DFT results

Si₂₈C₃As [I4̄3m] by B3LYP → density 2.52 g/cm³, energy above competing phases 224 meV/atom
DyNiSn₄ [Cmmm] by r²SCAN → bulk modulus 73 GPa
Nd2ScSi2 [P4/mbm] by r²SCAN (remark: 4f moments left out) → magnetic moment 0.09 μB per atom
HgIn₄P₄S [R3m] by r2SCAN+rVV10 → bulk modulus 69 GPa
CaRh₂Sn [Fm3̄m], (210) slab by r²SCAN → surface energy 1.20 J/m²
Pd₄Al [P2₁3] by r2SCAN+rVV10 → magnetic moment 0.00 μB per atom
SrZnO₂ [Pnma] by the study of doping limits (r2SCAN, against HSE06's band edges) → n-type doping limit below the conduction-band bottom 0.13 eV, p-type doping limit above the valence-band top 0.34 eV
Ca2Pt7HgP3 [I-4m2], (116) surface by r²SCAN → work function 4.45 eV
CdGa₂SnAs₄ [I4̄2m] by HSE06+D3 → magnetic moment 0.00 μB per atom
ZnMoN₂ [P6₃mc], (101̄5) slab by r²SCAN → surface energy 2.19 J/m²
GaAl₇N₈ [Cm], Ni_Al by the study of a defect (r2SCAN, along one configuration coordinate) → width of the defect's emission band at half its height, at 300 K 0.55 eV, defect's Huang-Rhys factor 7.2
Sc2SbTe [R-3m], (10-14) surface by r²SCAN → work function 3.51 eV